formula; symmetry; method; mean first-shell distance at the Mn site [Å]
SnMnNa2STe3; Cm, #8; DFT-PBEsol; 2.294